Calculated properties

zinc blende BeO doped with 8.33% Mg on the cation sites, zero stress, one Be44Mg4O48 special quasirandom structure (SQS)
functional: r2SCAN+rVV10
effective coordination number of beryllium: 4.0
average bond length of Be: 1.652 Å
effective coordination number of magnesium: 4.0
average bond length of Mg: 1.878 Å
effective coordination number of oxygen: 3.8
average bond length of O: 1.659 Å